Calculated properties

| Crystal | Case | Method | Remark | Result |
|---|---|---|---|---|
| gaseous Fe(triaz)3 | triaz: 1,3-diisopropyltriazenido | PBE0-D3(BJ) | a ground state's spin is unsure | d_min(Fe-N), central atom to ligand 1.932 Å; longest Fe-N bond length, centre to ligand 1.952 Å; intrinsic atomic orbital partial charge on the central iron 1.10 e; Bader charge of the central Fe atom 1.47 e |
| gaseous Fe(iPr-amd) | name: (N,N'-diisopropylacetamidinato)iron | ωB97X-D3(BJ) | a ground state's spin is unsure | center-to-ligand d_min(Fe–N) 2.063 Å; longest center-to-ligand Fe–N distance 2.068 Å; N–Fe–N interatomic angle 65 ° |